When BaSrRhCu (space group R3m) is calculated with r2SCAN+rVV10, the ħω_p (intraband, unscreened) is 2.01 eV, the minimum Drude plasma frequency over polarization directions is 1.79 eV, the first (lowest) plasmon energy is 8.23 eV, the total solar absorptance of an opaque surface is 50 %, the daylight transmission at 10 nm thickness is 35 % and the width of the hyperbolic region is 0.00 eV.
When Cs3Cd2GeCl9 (space group P-3m1) is calculated with r2SCAN+rVV10, the calculated energy gap is 1.93 eV.
We ran r2SCAN meta-GGA on rubidium dysprosium sulfate (space group Pnna) and found that its stiffness coefficient c11 is 92.8 GPa, its stiffness coefficient c12 is 18.4 GPa, its stiffness coefficient c13 is 32.6 GPa, its stiffness coefficient c22 is 44.1 GPa, its stiffness coefficient c23 is 19.6 GPa and its stiffness coefficient c33 is 119 GPa.
When Yb3Ga8 (space group Immm) is calculated with r2SCAN meta-GGA, the ħω_p (intraband, unscreened) is 3.62 eV, the minimum Drude plasma frequency over polarization directions is 2.35 eV, the first (lowest) plasmon energy is 13.63 eV, the total solar absorptance of an opaque surface is 41 %, the daylight transmission at 10 nm thickness is 19 % and the width of the hyperbolic region is 0.00 eV.
We ran r2SCAN meta-GGA on CuScS2 (space group Pnma) and found that its mean Bader charge on copper atoms is 0.51 e, its mean Bader charge on scandium atoms is 1.85 e and its mean Bader charge on sulfur atoms is -1.18 e.
When NaSr3SbO6 (space group R-3c) is calculated with r2SCAN meta-GGA, the CBM effective mass is 0.42 m_0.
When Cu11P3 (space group Amm2) is calculated with r2SCAN meta-GGA, the NN Cu–Cu separation is 2.46 Å and the NN Cu–P separation is 2.46 Å.
When Tl2Zn3RhF12 (space group C2/m) is calculated with HSE06 hybrid DFT, the calculated energy gap is 1.70 eV.
When Mg3Zn8Sn (space group P3m1) is calculated with r2SCAN meta-GGA, the bulk resistivity times mean free path along the axis where the product is largest is 16.2 ×10⁻¹⁶ Ω m².
When Fe4Ni5Rh2 (space group P-1) is calculated with HSE06 hybrid DFT, the calculated energy gap is 0.00 eV.
We ran r2SCAN+rVV10 on Ba2PtZn (space group R3m) and found that its Vzz at the Zn nucleus is 9.33 ×10²¹ V/m², its Zn quadrupolar asymmetry parameter ηQ is 0.00, its magnitude of CQ(Zn) is 27.5 MHz and its position of the highest-frequency peak in the zinc NQR spectrum is 8.26 MHz.
When Hf6NbIr5 (space group Cmmm) is calculated with r2SCAN meta-GGA, the reflectivity for light of wavelength 450 nm is 50 %, the reflectivity for light of wavelength 550 nm is 54 %, the reflectivity for light of wavelength 633 nm is 55 % and the reflectivity for light of wavelength 650 nm is 55 %.